Computed values

## isolated slab with 8 metal-atom layers built from bulk P42/nmc HfO₂ in the (112) orientation, reference cell for hkl: 3.6 × 3.6 × 5.2 Å, adsorbate loading per face: 1 H₂O per 36 Å²
one-shot HSE06 on r2SCAN+rVV10 orbitals and geometries results
remark: the same calculation in r2SCAN+rVV10 missed its lab check; it may have no barrier to the lower form; only metastable
surface formation energy (mean of both faces, relative to the crystal and free H2O at 0 K): 0.56 J/m2
binding energy per adsorbed H₂O relative to the pristine film (negative for favorable binding): -2.566 eV

## wurtzite gallium nitride, W interstitial defect (Wᵢ), total magnetic moment 1 μB for q = +3 and 2 μB for q = +2, metastable configuration at q = +3
HSE06 + one-dimensional multiphonon theory results
remark: the carrier changes its orbital on the way; from an extrapolated curve; the repulsion is overstated; depends on where the coupling is taken; such values missed their lab check badly, and real capture can be far faster
hole capture cross section by direct multiphonon emission at 300 K for the defect in charge state +2: 8.6e-22 cm²
hole capture cross section by direct multiphonon emission at 150 K for the defect in charge state +2: 1.9e-23 cm²
hole capture cross section by direct multiphonon emission at 450 K for the defect in charge state +2: 7.1e-21 cm²
hole capture coefficient Cp at 300 K by direct multiphonon capture, initial charge state +2: 8.6e-15 cm³/s
Ea of the hole-capture cross-section σp(T) around 300 K (initial charge state q = +2): 0.14 eV

## tetragonal (P42/nmc) HfO2 with Nd on 18.8% of the cation sites and compensating vacancies on 4.69% of the O sites, stress-free, one quasi-random Hf26Nd6O61 cell
r2SCAN results
remark: the same calculation in r2SCAN+rVV10 missed its lab check; the polar phase is strongly distorted; the tetragonal cell is distorted, and is tetragonal only on average; nearer to cubic than to tetragonal
energy referenced to the polar Pca21 structure: -75.2 meV per formula unit

## isolated neutral B–Mn atom pair, lowest-energy state found, with respect to the isolated atoms
scalar-relativistic Hartree-Fock results
remark: not checked against measurements
V(r = 0.35 Å): 756.5 eV
V(r = 0.4 Å): 543.1 eV
V(r = 0.45 Å): 401.7 eV
V(r = 0.5 Å): 301.4 eV
V(r = 0.6 Å): 170.0 eV
V(r = 0.7 Å): 96.86 eV